DFT results

[PBEsol] Ruddlesden-Popper Sr3Mn2O7, neutral oxygen vacancy (site 3 of 3), simulation box of 48 atoms (remark: not the ground state): DOS near EF (about ±0.4 eV) = 0.093 states/eV per atom, spin polarisation near the Fermi level = 63.45 %, net spin magnetization integrated over the cell = 25.94 μB, largest local spin magnetic moment μ_spin = 2.765 μB
[MS0] HfZr3Sn2N2 [P3m1] (remark: doubtful): DOS near EF (about ±0.4 eV) = 0.459 states/eV per atom
[r2SCAN] Sc2HfInC [P4/mmm], neutral In-on-Sc antisite, 30-atom cell: DOS near EF (about ±0.4 eV) = 0.392 states/eV per atom
[r2SCAN] La9Al3N2 [P-3m1, trigonal], aluminum-site cadmium (site 2 of 2), substituted fraction x = 1/6: DOS near EF (about ±0.4 eV) = 0.838 states/eV per atom
[HSE06] NbMoAlC [P63mc]: DOS near EF (about ±0.4 eV) = 0.358 states/eV per atom
[HSE06] SrPd4Si2 [P42/mnm], neutral B interstitial, 28-atom cell: DOS near EF (about ±0.4 eV) = 0.357 states/eV per atom
[PBEsol] MnCoGa2 [I4/mmm, tetragonal], neutral manganese vacancy, simulation box of 32 atoms: DOS near EF (about ±0.4 eV) = 0.665 states/eV per atom, spin polarisation near the Fermi level = -2.02 %, net spin magnetization integrated over the cell = 2.454 μB, largest local spin magnetic moment μ_spin = 2.874 μB
[TM] Fe3Co4 [R-3m, rhombohedral], neutral cobalt vacancy (site 1 of 2), simulation box of 28 atoms: DOS near EF (about ±0.4 eV) = 0.637 states/eV per atom, spin polarisation near the Fermi level = -48.18 %, net spin magnetization integrated over the cell = 58.53 μB, largest local spin magnetic moment μ_spin = 2.802 μB